Calculated properties

| Formula | Symmetry | Method | Remark | Energy relative to the composition-weighted average of Na2O and K2O in their P-3m1 forms [meV per atom] |
|---|---|---|---|---|
| KNaO | P3m1 | RPA@r2SCAN | doubtful: it includes the strain energy of another functional's geometry | -16.48 |